A Ga atom (neighbours O at 1.83, 1.84, 2.00, 2.02 and 2.04 Å; nearest metal Ga at 2.80 Å) in low-density a-InGaZnO₄ (ρ = 5.24 g/cm³) (sample 3, generated by quenching, no defect introduced) was studied in HSE06 ΔSCF on r²SCAN geometries (remark: not checked against measurements; a learned potential made the glass), where its core-level Ga 2p binding-energy shift (relative to its element's mean in the defect-free film) equals 0.25 eV. Within HSE06 ΔSCF on r²SCAN geometries, a Ga atom (neighbours O at 1.88, 1.91, 1.94, 1.95 and 2.06 Å; nearest metal Ga at 2.71 Å) in amorphous Ga2O3 (defect-free, quenched sample 4) (remark: not checked against measurements; a learned potential made the glass) is found to have a core-level Ga 2p binding-energy shift (relative to its element's mean in the defect-free film) of 0.12 eV. Within HSE06 ΔSCF on r²SCAN geometries, a Ga atom (with a share of the trapped electrons; neighbours O at 1.84, 1.85 and 1.92 Å; nearest metal Ga at 2.51 Å; 1.55 Å from the defect) at an O vacancy (charge 0; the missing O was bonded to 1 In and 3 Ga; nearest metals Ga at 1.4 Å, Ga at 1.5 Å, Ga at 2.4 Å, In at 2.4 Å and Ga at 3.2 Å) in amorphous In-Ga-Zn oxide (In:Ga:Zn = 1:3:2) (remark: not checked against measurements; a learned potential made the glass) is found to have a core-level Ga 2p binding-energy shift (relative to its element's mean in the defect-free film) of -0.45 eV. Within r²SCAN ΔSCF, Zn substituting for Ga neighboring a missing N atom in gallium nitride (charge +2, atom: Ga with 3 N at 1.87 Å, 2.3 Å from the defect) (remark: such values missed their lab check, which had only other elements) is found to have a core-level Ga 2p binding-energy shift (relative to the perfect crystal) of 1.64 eV, an initial-state part of the Ga 2p shift (relative to the perfect crystal) of 1.76 eV and a final-state (screening) part of the Ga 2p shift (relative to the perfect crystal) of -0.12 eV. Within r²SCAN ΔSCF, a Ga atom (neighbours O at 1.82, 1.83, 1.91 and 1.94 Å; nearest metal Zn at 3.16 Å) in amorphous In-Ga-Zn oxide (In:Ga:Zn = 1:2:1) (defect-free, quenched sample 4) (remark: not checked against measurements; a learned potential made the glass) is found to have a core-level Ga 2p binding-energy shift (relative to its element's mean in the defect-free film) of 0.32 eV. A Ga atom (with a share of the trapped electrons; neighbours O at 1.89, 1.91 and 1.96 Å; nearest metal Zn at 2.38 Å; 5.68 Å from the defect) at interstitial H (charge -1; as a hydroxyl; nearest metals Zn at 2.4 Å, Ga at 2.5 Å, Zn at 2.5 Å, Zn at 2.5 Å and Ga at 3.0 Å) in gallium zinc oxide (amorphous, 1 Ga per 2 Zn) was studied in LAK ΔSCF on r²SCAN geometries (remark: not checked against measurements; a learned potential made the glass; metals trap two of the electrons, and in HSE06 such forms are almost never as stable as charge +1; without the cell's charged background, about 0.2 eV higher per unit of positive charge), where its core-level Ga 2p binding-energy shift (relative to its element's mean in the defect-free film) equals -1.04 eV. A Ga atom (neighbours O at 1.82, 1.83, 1.84 and 1.92 Å; nearest metal In at 2.77 Å) in indium gallium oxide (amorphous, 1 In per 1 Ga) (sample 3, generated by quenching, no defect introduced) was studied in LAK ΔSCF on r²SCAN geometries (remark: not checked against measurements; a learned potential made the glass), where its core-level Ga 2p binding-energy shift (relative to its element's mean in the defect-free film) equals 0.10 eV. Within HSE06 ΔSCF on r²SCAN geometries, a Ga atom (with a share of the trapped electrons; neighbours O at 1.88, 1.92 and 1.96 Å; nearest metal In at 2.78 Å; 1.61 Å from the defect) at an O vacancy (charge 0; the missing O was bonded to 2 In and 1 Ga; nearest metals Ga at 1.6 Å, In at 2.0 Å, In at 2.6 Å, In at 2.9 Å and In at 3.7 Å) in amorphous In-Ga oxide (In:Ga = 3:1) (remark: not checked against measurements; a learned potential made the glass) is found to have a core-level Ga 2p binding-energy shift (relative to its element's mean in the defect-free film) of -0.51 eV. Within r²SCAN ΔSCF, a Ga atom (with a share of the trapped electrons; neighbours O at 1.97, 1.97 and 1.98 Å; H at 1.88 Å; nearest metal Zn at 2.37 Å; 1.82 Å from the defect) at an O vacancy holding one H (charge -1; as H on metal; the missing O was bonded to 2 Ga and 1 Zn; nearest metals Ga at 1.8 Å, Zn at 2.0 Å, Ga at 2.4 Å, Zn at 2.5 Å and Zn at 3.1 Å) in amorphous 1:3:6 indium-gallium-zinc oxide (remark: not checked against measurements; a learned potential made the glass; it may ionize in a larger cell; metals trap two of the electrons, and in HSE06 such forms are almost never as stable as charge +1; without the cell's charged background, about 0.2 eV higher per unit of positive charge) is found to have a core-level Ga 2p binding-energy shift (relative to its element's mean in the defect-free film) of -0.80 eV. A Ga atom (with a share of the trapped electrons; neighbours O at 1.91, 1.93 and 1.93 Å; nearest metal Zn at 2.54 Å; 1.61 Å from the defect) at an O vacancy (charge 0; the missing O was bonded to 2 Ga and 2 Zn; nearest metals Zn at 1.6 Å, Ga at 1.6 Å, Zn at 2.2 Å, Ga at 2.3 Å and Ga at 3.2 Å) in amorphous Ga-Zn oxide (Ga:Zn = 5:1) was studied in LAK ΔSCF on r²SCAN geometries (remark: not checked against measurements; a learned potential made the glass), where its core-level Ga 2p binding-energy shift (relative to its element's mean in the defect-free film) equals -0.69 eV. Within LAK ΔSCF on r²SCAN geometries, a Ga atom (neighbours O at 1.88, 1.92, 1.93, 1.95 and 1.97 Å; nearest metal Ga at 2.93 Å; 2.12 Å from the defect) at an O vacancy (charge +2; the missing O was bonded to 3 Ga; nearest metals Ga at 1.8 Å, Ga at 2.1 Å, Ga at 2.3 Å, In at 2.8 Å and Ga at 3.3 Å) in amorphous In-Ga-Zn oxide (In:Ga:Zn = 1:4:1) (remark: not checked against measurements; a learned potential made the glass; includes a lasting rearrangement of the glass; without the cell's charged background, about 0.2 eV higher per unit of positive charge) is found to have a core-level Ga 2p binding-energy shift (relative to its element's mean in the defect-free film) of 0.13 eV. A Ga atom (neighbours O at 1.89, 1.97, 1.99, 2.06 and 2.07 Å; H at 1.78 Å; nearest metal In at 3.10 Å; 1.78 Å from the defect) at interstitial H (charge -1; as H on metal; nearest metals Ga at 1.8 Å, In at 2.0 Å, In at 2.7 Å, In at 3.0 Å and Ga at 3.0 Å) in amorphous 2:2:1 indium-gallium-zinc oxide was studied in HSE06 ΔSCF on r²SCAN geometries (remark: not checked against measurements; a learned potential made the glass; usually not the lowest form at this charge; without the cell's charged background, about 0.2 eV higher per unit of positive charge), where its core-level Ga 2p binding-energy shift (relative to its element's mean in the defect-free film) equals -0.42 eV. Within r²SCAN ΔSCF, a Ga atom (neighbours O at 1.84, 1.85 and 1.87 Å; H at 1.64 Å; nearest metal Zn at 3.01 Å; 1.64 Å from the defect) at an O vacancy holding two H (charge +2; as one H on metal and a hydroxyl; the missing O was bonded to 1 In, 1 Ga and 1 Zn; nearest metals Zn at 1.7 Å, Ga at 2.0 Å, In at 2.8 Å, Zn at 3.3 Å and Zn at 3.3 Å) in amorphous 5:1:6 indium-gallium-zinc oxide (remark: not checked against measurements; a learned potential made the glass; without the cell's charged background, about 0.2 eV higher per unit of positive charge) is found to have a core-level Ga 2p binding-energy shift (relative to its element's mean in the defect-free film) of 0.27 eV. Within PBEsol ΔSCF on HSE06 geometries, a Ga atom (bonded to 3 O at 1.83 to 1.86 Å and 1 In at 2.71 Å; 1.8 Å from the defect's centre; 1.1 Å into the amorphous In3GaZn2O8 from the interface) at an O vacancy (charge 0; 0.1 Å into the amorphous In3GaZn2O8 from the interface) in a stack of amorphous Al₂O₃ on an amorphous In₃GaZn₂O₈ substrate (remark: atoms' shifts narrowly missed their lab check; one small model of the interface; not converged with the cell's size) is found to have a core-level Ga 2p binding-energy shift (relative to the mean line inside the amorphous In3GaZn2O8 without the defect) of -0.50 eV, an initial-state part of the Ga 2p shift (relative to the mean line inside the amorphous In3GaZn2O8 without the defect) of -0.04 eV and a final-state (screening) part of the Ga 2p shift (relative to the mean line inside the amorphous In3GaZn2O8 without the defect) of -0.46 eV. Within LAK ΔSCF on r²SCAN geometries, a Ga atom (with a share of the trapped electrons; neighbours O at 1.83, 1.85 and 1.92 Å; nearest metal Zn at 2.51 Å; 1.6 Å from the defect) at an O vacancy holding one H (charge -1; as H on metal; the missing O was bonded to 2 Ga and 2 Zn; nearest metals Ga at 1.5 Å, Ga at 1.6 Å, Zn at 1.9 Å, Zn at 2.4 Å and Zn at 2.9 Å) in gallium zinc oxide (amorphous, 1 Ga per 1 Zn) (remark: not checked against measurements; a learned potential made the glass; metals trap two of the electrons, and in HSE06 such forms are almost never as stable as charge +1; without the cell's charged background, about 0.2 eV higher per unit of positive charge) is found to have a core-level Ga 2p binding-energy shift (relative to its element's mean in the defect-free film) of -0.39 eV. Within r²SCAN ΔSCF, a Ga atom (neighbours O at 1.85, 1.88, 1.95, 1.96 and 2.01 Å; nearest metal Zn at 2.80 Å) in amorphous 1:1:2 indium-gallium-zinc oxide (sample 1, generated by quenching, no defect introduced) (remark: not checked against measurements; a learned potential made the glass) is found to have a core-level Ga 2p binding-energy shift (relative to its element's mean in the defect-free film) of -0.20 eV.